The reaction Al* + F* + SiCl4(g) → AlCl* + SiFCl3(g) at a top Al atom (originally bonded to 3 N and 3 F) on AlN(0001), with three F for every four top Al atoms (1.33 nm² cell) was studied in rev-vdW-DF2//r2SCAN+rVV10 (remark: not checked against measurements; the polar slab has an unscreened field), where its reaction energy of the ligand's uptake equals -0.50 eV.